Ba-Sr-Cd-Zn compound BaSrCd2Zn2 (P-3m1) by PBEsol → K0 33 GPa
Mo-Ru-Ag-Al compound Mo2Ru4AgAl (R-3m) by MACE-MPA-0 (machine-learned potential) → K0 261 GPa
GePb5C2 (R3m) by PET-MAD-S 1.6 (machine-learned potential) → K0 39 GPa
Ga4B3P7 (R3m) by PET-OMAD-S (machine-learned potential) → K0 104 GPa
Na2TlPS4 (I-42m) by PET-OMat-S (machine-learned potential) → K0 24 GPa
Au3VTe4 (P-43m) by LDA → K0 31 GPa
barium silver arsenide (Ba2AgAs) (R-3m) by PET-OMat-S+D3(BJ) (machine-learned potential) → K0 22 GPa
Hf-Au compound HfAu4 (I4/m) by HSE06 → K0 160 GPa